Simulation summary

At the r2SCAN-D4//ωB97X-D3(BJ) level, gaseous HOCH2CH2OH (name: ethylene glycol) (remark: this method's mean absolute error is over its lab check's limit) shows an ionization energy without geometry relaxation of 9.97 eV. According to r2SCAN-D4//ωB97X-D3(BJ), gaseous ZnMeCl (name: chloro(methyl)zinc) (remark: this method's mean absolute error is over its lab check's limit) has an ionization energy without geometry relaxation of 10.65 eV. According to ωB97M-V//ωB97X-D3(BJ), gaseous InMe3(C2H4) (name: (ethylene)trimethylindium) (remark: not checked against measurements) has an ionization energy without geometry relaxation of 8.76 eV, an adiabatic ionisation energy of 7.73 eV, an adiabatic electron affinity of 0.32 eV and an anion vertical detachment energy of 1.69 eV. According to B2GP-PLYP-D3(BJ)//ωB97X-D3(BJ), gaseous Si(tBu)Cl2 (name: (tert-butyl)dichlorosilicon) (remark: not checked against measurements) has an ionization energy without geometry relaxation of 8.04 eV, an adiabatic ionisation energy of 6.99 eV, a vertical EA of 1.29 eV and an anion vertical detachment energy of 2.86 eV. According to B2GP-PLYP-D3(BJ)//ωB97X-D3(BJ), gaseous MoO2MeCl (name: chloro(methyl)dioxomolybdenum) (remark: not checked against measurements; spin-contaminated) has an ionization energy without geometry relaxation of 11.86 eV. According to r2SCAN-D4//ωB97X-D3(BJ), gaseous RhCp(thf) (name: (cyclopentadienyl)(tetrahydrofuran)rhodium) (remark: not checked against measurements) has an ionization energy without geometry relaxation of 5.93 eV and an adiabatic ionisation energy of 5.49 eV. At the PBE0-D3(BJ)//ωB97X-D3(BJ) level, gaseous ReF4 (name: rhenium tetrafluoride) (remark: not checked against measurements) shows an ionization energy without geometry relaxation of 10.94 eV, an adiabatic ionisation energy of 9.74 eV and a vertical EA of 2.79 eV. At the CCSD(T)//ωB97X-D3(BJ) level, gaseous MoH2F4 (name: tetrafluorodihydridomolybdenum) (remark: not checked against measurements) shows an ionization energy without geometry relaxation of 12.00 eV, an adiabatic IP (cation undergoes rearrangement) of 8.24 eV, a vertical EA of 2.81 eV, an adiabatic electron affinity of 3.42 eV and an anion vertical detachment energy of 3.86 eV. According to ωB97M-V//ωB97X-D3(BJ), gaseous Si(CH2SiMe3)(OMe)3 (name: trimethoxy(trimethylsilylmethyl)silane) (remark: not checked against measurements) has an ionization energy without geometry relaxation of 9.81 eV and an IE_ad (cation made up of loosely associated fragments) of 8.26 eV. According to ωB97M-V//ωB97X-D3(BJ), gaseous TiF3(NMe2) (name: (dimethylamido)trifluorotitanium) (remark: not checked against measurements) has an ionization energy without geometry relaxation of 9.44 eV, an adiabatic ionisation energy of 8.79 eV, a vertical EA of 0.36 eV, an adiabatic electron affinity of 1.24 eV and an anion vertical detachment energy of 1.94 eV. According to B2GP-PLYP-D3(BJ)//ωB97X-D3(BJ), gaseous GeF2(NH2)2 (name: diaminodifluorogermane) (remark: not checked against measurements) has an ionization energy without geometry relaxation of 10.79 eV, an adiabatic ionisation energy of 9.90 eV, an adiabatic electron affinity of 0.10 eV and an anion vertical detachment energy of 2.43 eV. According to CCSD(T)//ωB97X-D3(BJ), gaseous Te(OH)(OiPr) (name: hydroxo(isopropoxo)tellurium) (remark: not checked against measurements) has an ionization energy without geometry relaxation of 8.27 eV, an adiabatic ionisation energy of 7.95 eV, an adiabatic electron affinity of 1.07 eV and an anion vertical detachment energy of 2.72 eV. At the PBE0-D3(BJ)//ωB97X-D3(BJ) level, gaseous MoF5(SH) (name: pentafluoro(sulfanyl)molybdenum) (remark: not checked against measurements) shows an ionization energy without geometry relaxation of 11.09 eV, an adiabatic IP (cation undergoes rearrangement) of 9.91 eV, a vertical EA of 3.29 eV, an adiabatic electron affinity of 4.05 eV and an anion vertical detachment energy of 4.44 eV. At the r2SCAN-D4//ωB97X-D3(BJ) level, gaseous CF3OH (name: trifluoromethanol) (remark: this method's mean absolute error is over its lab check's limit) shows an ionization energy without geometry relaxation of 13.21 eV. At the CCSD(T)//ωB97X-D3(BJ) level, gaseous BH2(OH2) (name: aquadihydridoboron) (remark: not checked against measurements; the neutral has a lower form) shows an ionization energy without geometry relaxation of 6.65 eV, an adiabatic ionisation energy of 5.60 eV and an adiabatic EA with the anion optimized to a complex of weakly interacting fragments of 3.53 eV. According to ωB97M-V//ωB97X-D3(BJ), gaseous Mg(SH) (name: (sulfanyl)magnesium) (remark: not checked against measurements) has an ionization energy without geometry relaxation of 7.21 eV, an adiabatic ionisation energy of 7.19 eV, a vertical EA of 1.34 eV, an adiabatic electron affinity of 1.47 eV and an anion vertical detachment energy of 1.51 eV. According to PBE0-D3(BJ)//ωB97X-D3(BJ), gaseous SeOF (name: fluorooxoselenium) (remark: not checked against measurements) has an ionization energy without geometry relaxation of 10.15 eV, an adiabatic ionisation energy of 10.00 eV, a vertical EA of 1.41 eV and an anion vertical detachment energy of 1.84 eV. At the ωB97M-V//ωB97X-D3(BJ) level, gaseous CoHCl2 (name: dichlorohydridocobalt) (remark: not checked against measurements) shows an ionization energy without geometry relaxation of 10.48 eV, an adiabatic IP (cation undergoes rearrangement) of 8.09 eV, a vertical EA of 2.63 eV and an adiabatic electron affinity of 3.40 eV. At the r2SCAN-D4//ωB97X-D3(BJ) level, gaseous Si(SiH3)F3 (name: trifluoro(silyl)silane) (remark: this method's mean absolute error is over its lab check's limit) shows an ionization energy without geometry relaxation of 11.46 eV. According to PBE0-D3(BJ)//ωB97X-D3(BJ), gaseous SiS2 (name: silicon disulfide) has an ionization energy without geometry relaxation of 10.19 eV and an adiabatic ionisation energy of 10.14 eV. According to r2SCAN-D4//ωB97X-D3(BJ), gaseous BCl2(AsH3) (name: (arsine)dichloroboron) (remark: not checked against measurements) has an ionization energy without geometry relaxation of 6.69 eV, an adiabatic ionisation energy of 6.16 eV, a vertical EA of 0.18 eV, an adiabatic electron affinity of 1.00 eV and an anion vertical detachment energy of 1.91 eV. At the B2GP-PLYP-D3(BJ)//ωB97X-D3(BJ) level, gaseous SiCl2(OH)2 (name: dichlorodihydroxysilane) (remark: not checked against measurements) shows an ionization energy without geometry relaxation of 11.66 eV, an adiabatic ionisation energy of 10.99 eV, an adiabatic electron affinity of 0.10 eV and an anion vertical detachment energy of 2.81 eV. According to r2SCAN-D4//ωB97X-D3(BJ), gaseous RuCpMe(CO) (name: carbonyl(cyclopentadienyl)(methyl)ruthenium) (remark: not checked against measurements) has an ionization energy without geometry relaxation of 7.56 eV, an adiabatic ionisation energy of 7.19 eV, a vertical EA of 0.91 eV, an adiabatic electron affinity of 1.41 eV and an anion vertical detachment energy of 1.71 eV. At the ωB97M-V//ωB97X-D3(BJ) level, gaseous CFClBr2 (name: dibromochlorofluoromethane) shows an ionization energy without geometry relaxation of 10.74 eV. According to CCSD(T)//ωB97X-D3(BJ), gaseous MgI2 (name: magnesium diiodide) has an ionization energy without geometry relaxation of 9.73 eV. According to ωB97M-V//ωB97X-D3(BJ), gaseous NH2Cl (name: chloroamine) has an ionization energy without geometry relaxation of 10.35 eV. According to ωB97M-V//ωB97X-D3(BJ), gaseous VBr (name: vanadium monobromide) (remark: not checked against measurements; not a one-electron transition, so may not be a spectrum's first strong band) has an ionization energy without geometry relaxation of 7.45 eV. At the r2SCAN-D4//ωB97X-D3(BJ) level, gaseous ReH4 (name: rhenium tetrahydride) (remark: not checked against measurements) shows an ionization energy without geometry relaxation of 7.98 eV, an adiabatic ionisation energy of 8.01 eV, a vertical EA of 1.18 eV, an adiabatic electron affinity of 1.35 eV and an anion vertical detachment energy of 2.96 eV. According to ωB97M-V//ωB97X-D3(BJ), gaseous Hf(NH3) (name: amminehafnium) (remark: not checked against measurements) has an ionization energy without geometry relaxation of 5.26 eV and an adiabatic ionisation energy of 5.19 eV. According to r2SCAN-D4//ωB97X-D3(BJ), gaseous SiCl(NHMe) (name: chloro(methylamido)silicon) (remark: not checked against measurements) has an ionization energy without geometry relaxation of 9.04 eV, an adiabatic ionisation energy of 8.49 eV, an adiabatic electron affinity of 0.32 eV and an anion vertical detachment energy of 1.29 eV. At the B2GP-PLYP-D3(BJ)//ωB97X-D3(BJ) level, gaseous SiF2(OMe) (name: difluoro(methoxo)silicon) (remark: not checked against measurements) shows an ionization energy without geometry relaxation of 9.38 eV, an adiabatic ionisation energy of 7.82 eV, a vertical EA of 1.08 eV, an adiabatic electron affinity of 1.94 eV and an anion vertical detachment energy of 2.84 eV. According to ωB97M-V//ωB97X-D3(BJ), gaseous SnMe3(OAc) (name: (acetato)trimethyltin) (remark: not checked against measurements) has an ionization energy without geometry relaxation of 9.73 eV and an adiabatic ionisation energy of 8.35 eV.